DFT results

B2GP-PLYP-D3(BJ)//ωB97X-D3(BJ) predicts that dissociative ionization of gaseous MoO2Cl(NH2) to MoO2Cl⁺ + NH2 + 2e⁻ by electron impact (remark: not checked against measurements) has a thermochemical threshold energy at 0 K of 13.09 eV.
r²SCAN+rVV10//rev-vdW-DF2 predicts that Cu(P(CH3)3) adsorbed on Al-terminated θ-CuAl2(001) (remark: the same calculation in rev-vdW-DF2 missed its lab check) has a formation energy (against Cu(s), CH4(g), PH3(g) and H2(g)) of 0.09 eV.
HSE06 gives O interstitial near the amorphous Al2O3/amorphous InGa3Zn2O8 interface (depth of 2.9 Å in amorphous Al2O3 from interface 2, 2 O neighbor(s) in charge state +2, 3 Al neighbor(s) in charge state -2) (remark: one site in one model; one charge is only metastable; the glass itself may hold the carrier; this method missed its lab check) a transition level above valence band of amorphous InGa3Zn2O8 (+2/+1) of 0.28 eV, a transition level below conduction band of amorphous InGa3Zn2O8 (+2/+1) of 2.58 eV, a transition level above valence band of amorphous Al2O3 (+2/+1) of -0.04 eV and a transition level below conduction band of amorphous Al2O3 (+2/+1) of 5.48 eV.
rev-vdW-DF2 predicts that Mg_Al in Al3Ti(110) (Al termination, depth 4.0 Å) has a height of Mg above the clean surface's top atoms of -3.94 Å, a displacement of Mg from the lattice site of 0.03 Å, a distance from Mg to the nearest Ti of 2.78 Å, a distance from Mg to the nearest Al of 2.86 Å, a Bader charge of Mg of 1.36 e and a largest displacement of a host atom of 0.14 Å.
r²SCAN+rVV10 gives the reaction Si(nPr)(OMe)3 → C6H15O3Si* + H* (by C-H scission; Si(nPr)(OMe)3 = trimethoxy(propyl)silane) on bare Cu(111) (1.48 nm² cell) (remark: this method missed its lab check on barriers) an activation barrier (from the adsorbed state) of 1.35 eV and a transition-state energy (relative to the separated reactants) of 0.07 eV.
r²SCAN+rVV10//rev-vdW-DF2 gives the reaction SiCl(CH3)2* → SiClCH3* + CH3* on Ni(111) (remark: not checked against measurements) a reaction energy (each species adsorbed separately) of -0.09 eV.
harmonic transition-state theory on rev-vdW-DF2 gives the surface reaction AlH(CH3)2Cl_ads → Al(CH3)2Cl_ads + H_ads on NiAl(110), Al/Ni termination (remark: this method missed its lab check on barriers; the saddle is mainly another motion than the bond's breaking) a log10 of the forward rate constant in s⁻¹ (200 °C) of 12.0, a log10 of the forward rate constant in s⁻¹ (300 °C) of 12.1, a log10 of the forward rate constant in s⁻¹ (400 °C) of 12.1 and a log10 of the backward rate constant in s⁻¹ (300 °C, per site at unit coverages) of 6.2.
r²SCAN ΔSCF on r²SCAN+rVV10 geometries predicts that a surface Hf atom (bonded to 3 O and 4 F, and to O of the adsorbate; 2.1 Å below the adsorbate-free surface's top heavy atom) beside intact adsorbed iPrOH on fluorinated monoclinic HfO2(-111) surface (18.3 F/nm²) (surface concentration Γ = 0.76 nm⁻²) (remark: its lab check passed, but had no case like this; the surface is metastable, as it has a lower form; its calibration, in a metal, may not carry over; a bond of the surface opens; less sure for a transition metal in a compound) has a core-level Hf 4f7/2 binding energy (from the vacuum level of the adsorbate-free surface, calibrated to one measured line) of 24.78 eV.
r2SCAN predicts that a Ga atom (bonded to 4 O; 3.24 Å from the defect) at an O vacancy (charge +2; the missing O was bonded to 1 In and 2 Ga; nearest metals Ga at 2.2 Å, In at 2.5 Å, Ga at 2.7 Å, Ga at 3.2 Å and In at 3.7 Å) in a-InGaZnO4 model prepared by cooling at 3 K/ps (remark: not checked against measurements; a learned potential made the glass; includes a lasting rearrangement of the glass; without the cell's charged background, about 0.2 eV higher per unit of positive charge; with the core hole its sign may differ) has an initial-state Ga 1s binding-energy shift (relative to its element's mean in the defect-free film) of 0.14 eV and an initial-state Ga 1s binding-energy shift (relative to the same atom without the defect) of 0.01 eV.
a collision-limit estimate on PBE0-D3(BJ) gives the gas-phase reaction SiBr2 → SiBr + Br (remark: not checked against measurements) a log10 of an upper bound on the high-pressure rate constant in s⁻¹ (200 °C) of -23.7, a log10 of an upper bound on the high-pressure rate constant in s⁻¹ (300 °C) of -16.8 and a log10 of an upper bound on the high-pressure rate constant in s⁻¹ (400 °C) of -11.9.
ωB97M-V//ωB97X-D3(BJ) gives gaseous ZnMe(NMe2) (name: (dimethylamido)(methyl)zinc) (remark: not checked against measurements; the ion is at best metastable) an adiabatic electron affinity of -0.32 eV and an anion vertical detachment energy of 0.56 eV.
transition-state theory on optB88-vdW//r²SCAN+rVV10 predicts that the reaction MoO2Br2 → MoO2Br* + Br* on hydroxylated (-111) surface of monoclinic ZrO2, with 4.5 bridging OH groups per nm² (A = 1.33 nm², P = 10 Pa) (remark: r2SCAN+rVV10 missed its lab check on sticking probabilities; an approximate top, which may be no true saddle; an unconfirmed saddle; includes a rearrangement of the surface; the adsorbed molecule has a nearly broken bond; with estimated vibrations) has a log10 of the rate constant of the reaction from the adsorbed state in s⁻¹ (250 °C) of 11.7.
RPBE//rev-vdW-DF2 gives the reaction Co(CH2CHCH)(CO)3* → Co(CO)3* + CH2CHCH* on Co(0001) (remark: the saddle is mainly another motion than the bond's breaking) an activation barrier from the adsorbed reactant of 0.07 eV.
harmonic transition-state theory on optB88-vdW//rev-vdW-DF2 predicts that the reaction Ir(acac)(CO)2* → Ir(CO)2* + acac* on Ir(111) precovered with 7.4 Si per nm² (1.61 nm² cell, acac: acetylacetonate) (remark: the same calculation in rev-vdW-DF2 missed its lab check on clean surfaces' barriers; may be too fast, as any rise to the separated fragments isn't counted) has a log10 of the forward rate constant in s⁻¹ (200 °C) of 10.1, a log10 of the forward rate constant in s⁻¹ (300 °C) of 11.0, a log10 of the forward rate constant in s⁻¹ (400 °C) of 11.6 and a log10 of the reaction probability per collision from the gas (300 °C) of 0.0.
HSE06 on r²SCAN+rVV10 geometries gives magnesium-doped HfO2 in the polar Pca2_1 phase, Mg on 3.12% of cation sites with compensating V_O on 1.56% of O sites (Hf31MgO63 SQS (one configuration), (111) film strained biaxially by 0%, collective polarization reversal with role reversal of polar and spacer layers) (remark: not checked against measurements; may be too low, as this method's own top may lie elsewhere; another path to the same state is lower) a switching barrier of 55.4 meV per formula unit.
r²SCAN+rVV10 gives the etch step (*Ge)GeHCl2 + HF(g) → *GeH + GeHCl2F(g) (HF breaking the last Ge-Ge back bond) on Ge(111), with one H on each top Ge atom (1.25 nm² cell) (remark: its k-points omit Γ, so the gap may be too wide) a highest occupied level of the slab (before the step, relative to vacuum) of -5.13 eV, a lowest unoccupied level of the slab (before the step, relative to vacuum) of -3.64 eV and a highest occupied level of the slab (after the step, with any gaseous product gone, relative to vacuum) of -4.69 eV.